First-principles data

We ran ωB97M-V//ωB97X-D3(BJ) on gaseous GaCl(NiPr2) (name: chloro(diisopropylamido)gallium) (remark: not checked against measurements) and found that its IE_ad is 6.47 eV. We ran r2SCAN-D4//ωB97X-D3(BJ) on gaseous TeH(NHtBu) (name: (tert-butylamido)hydridotellurium) (remark: not checked against measurements; the ion is at best metastable) and found that its IE_ad is 7.29 eV. When gaseous ScCl(NHtBu) (name: (tert-butylamido)chloroscandium) is calculated with ωB97M-V//ωB97X-D3(BJ) (remark: not checked against measurements), the IE_ad is 5.78 eV. When gaseous Mn(EtCp)(OH) (name: (ethylcyclopentadienyl)(hydroxo)manganese) is calculated with B2GP-PLYP-D3(BJ)//ωB97X-D3(BJ) (remark: not checked against measurements; spin-contaminated), the IE_ad is 7.66 eV. When gaseous GaMe2(NC4H8) (name: dimethyl(pyrrolidino)gallium) is calculated with CCSD(T)//ωB97X-D3(BJ) (remark: not checked against measurements), the IE_ad is 7.32 eV.